HISS gives the (11-20) surface of TaWCN (P-6m2) (5.8 Å film) (remark: doubtful: it includes the strain energy of another functional's geometry) a surface energy of 3.73 J/m².
vdW-DF2 gives the neutral Co vacancy (site 4 of 7) in Ni3Co13 (Amm2) (32-atom simulation cell) a density of states within about 0.4 eV of the Fermi level of 1.102 states/eV per atom, a spin polarisation near the Fermi level of -55.79 %, a net spin moment of the cell of 43.28 μB and a largest spin moment on one atom of 1.638 μB.
HSE06+D3(BJ) predicts that Al5GaSe6 (Cm) has a hole mass (harmonic mean over directions) of 0.391 m_e, a shear modulus (Hill average) of 21.70 GPa, a Young's modulus (Hill average) of 54.27 GPa, a highest zone-centre vibration of the computed cell of 473.6 cm⁻¹, an energy of mixing from GaSe and AlSe in the R-3m structure of -4.232 meV/atom and a Poisson's ratio (Hill average) of 0.250.
r2SCAN meta-GGA predicts that the (100) surface of CaPtAl (P4/nmm) (6.3 Å film) has a surface energy of 1.10 J/m².
HSE06 hybrid DFT predicts that the (10-10) face of Sr6SiSn2 (P-62m) (slab thickness = 7.5 Å) has a work function of 2.56 eV.
DFT (PBEsol) predicts that NiCoRh8 (P2/m) has a calculated band gap of 0.00 eV.
HSE06 hybrid DFT gives Ti2HfSiO8 (Imm2) a lattice constant a of 6.400 Å, a lattice constant b of 6.457 Å, a lattice constant c of 5.923 Å, a density of 5.838 g/cm³, a mean distance to the nearest neighbour of 1.860 Å and a shortest distance between two atoms of 1.770 Å.
DFT (PBEsol) predicts that the (001) face of CuMg2As2O8 (P-1) (slab thickness = 12.4 Å) has a surface energy of 0.45 J/m².
WC gives the (110) face of Sn5Te6 (C2/m) (slab thickness = 12.4 Å) (remark: doubtful: it includes the strain energy of another functional's geometry) a surface energy of 0.31 J/m².
HSE06 hybrid DFT predicts that the (11-20) surface of CoPtNiSi3 (R3m) (5.6 Å film) (remark: doubtful: the cells may differ in a second way, such as a distortion that only some of them made, so their differences needn't come from the stated change) has a density of states within about 0.2 eV of the Fermi level of 0.386 states/eV per atom.
PBEsol+DMFT predicts that the (10-10) face of Mn6Ge2P (P-62m) (slab thickness = 10.9 Å) has a calculated band gap of 0.00 eV.
DFT (PBEsol) predicts that In incorporated on the Ga sublattice in Ga2Rh3V (P4/mmm) (1 out of 8) has a substitution energy of 1.03 eV.
HSE06 hybrid DFT gives the (110) face of SnAg4Au (Amm2) (slab thickness = 7.7 Å) (remark: doubtful: the cells may differ in a second way, such as a distortion that only some of them made, so their differences needn't come from the stated change) a density of states within about 0.2 eV of the Fermi level of 0.281 states/eV per atom.
DFT (PBEsol) predicts that a neutral O vacancy (site 1 of 2) in TiSiO4 (P63mc) (36-atom cell, from the pure elements) has a defect formation energy of 5.67 eV.
MACE-MPA-0 (machine-learned potential) predicts that the (100) face of Ga5Mg (C2/m) (slab thickness = 9.1 Å) has a surface energy of 0.49 J/m².
HSE06 hybrid DFT gives the (11-20) face of Pb2SeTe (R3m) (slab thickness = 6.5 Å) an ionization potential of 4.93 eV.
HSE06 hybrid DFT predicts that Cu2Ag4Fr2TeS3 (Cm) has an energy of mixing from FrAg2CuTe2 and FrAg2CuS2 in the C2/m structure of 5.702 meV/atom.
r²SCAN+rVV10 gives Cu2NiCo (P3m1) a density of states within about 0.4 eV of the Fermi level of 0.626 states/eV per atom, a spin polarisation near the Fermi level of -44.11 % and a largest spin moment on one atom of 1.890 μB.
rev-vdW-DF2 gives Al2S2Te (C2/m) a mean electron mass of 0.52 electron masses.
r2SCAN meta-GGA predicts that the neutral Au vacancy in CuAuLaCa (F-43m) (32-atom simulation cell) has a mean outward shift of the defect site's first shell of neighbours of 0.007 Å and a largest shift of a host atom of 0.030 Å.
DFT-LDA predicts that a (001)-cut slab of Ga5NiIr6 (~13 Å thick ({110} of the parent cubic lattice), outermost Ga replaced by Cd) has a net moment of 0.00 μB per atom.
DFT (PBEsol) predicts that the (001) face of Fe2MoB4 (Immm) (slab thickness = 12.5 Å) has a work function of 4.68 eV.
DFT (PBEsol) gives the (001) face of alpha-TeVO4 (slab thickness = 6.0 Å) an electron affinity of 3.99 eV.
r2SCAN meta-GGA predicts that Cu incorporated on the Au sublattice in AlAuTa2 (Immm) (1 out of 9) has a substitution energy of 0.71 eV.